Calculations on the reaction C2H2N3* + H2O → triazole + OH* at a full inhibitor layer of 1,2,4-triazole (bound by triazole + OH* → C2H2N3* + H2O; 3.4 per nm²) on amorphous SiO2 with 4.1 OH per nm² (1.45 nm² cell) with r2SCAN+rVV10 (remark: one patch of a glass that a learned potential made; the slab has a lower form) yield a Bader charge of the reacting Si atom at the transition state of 3.33 e, a Bader charge of the reacting O atom at the transition state of -1.40 e and a Bader charge of the reacting H atom at the transition state of 0.61 e.